Within DFT-r2SCAN, β-brass (CuZn) (Pm-3m) (-2% biaxial strain in the (111) plane) is found to have a DOS near E_F (about ±0.2 eV) of 0.229 states/eV per atom, a mean magnitude of the group velocity on the Fermi surface of 13.57 10⁵ m/s, a directionally averaged bare plasma frequency of 9.994 eV, a basal-plane Drude plasma energy ħω_p of 10.02 eV, a Drude plasma energy ħω_p along the c axis of 9.951 eV and a ρ × λ (directional average) of 7.001 10⁻¹⁶ Ω m². wurtzite AlN (uniaxial [11-20] strain of +1%) was studied in PET-OMAD-S (machine-learned potential), where its direction-averaged lattice contribution to the thermal conductivity at 300 K equals 294.7 W m⁻¹ K⁻¹, its κ_L (⊥ c, 300 K) equals 304.0 W m⁻¹ K⁻¹, its κ_ph ∥ c at 300 K equals 276.2 W m⁻¹ K⁻¹ and its directionally averaged lattice thermal conductivity at 300 K without isotope scattering equals 295.1 W m⁻¹ K⁻¹. Experiment gives unstrained AlN (2H, P63mc) a thermal conductivity of 2.85 W/(cm K), or 285 W/(m K). Experiment gives unstrained AlN (P63mc) a thermal conductivity of 180 W/(m K) (ceramic, sintered) and a thermal conductivity of 180 W/(m K) (substrate ceramic). Within DFT-PBEsol, double perovskite Ba2MgWO6 (Fm-3m) is found to have a theoretical direct band gap of 2.954 eV. Nb3WAl2C2 (P3m1) was studied in PET-MAD-S 1.6 (machine-learned potential), where its lowest optical phonon frequency at Γ (imaginary shown as negative) equals 76.08 cm^-1. Within Tersoff (force field), SiC7 (P-43m) is found to have an alloy formation energy referenced to the Fd-3m phases of silicon and carbon of 256.9 meV per atom. Within GLLB-SC, cubic AlP (uniaxial [001] strain of +2%) is found to have a CBM effective mass of 0.34 m_e. LaAuGe (P63mc) was studied in r²SCAN+D3(BJ)-ATM, where its E_form equals -1.0 eV/atom. NaNS3 (R-3c, rhombohedral) was studied in DFT-r2SCAN (remark: doubtful: it includes the strain energy of another functional's geometry), where its E_form equals 0.0 eV/atom.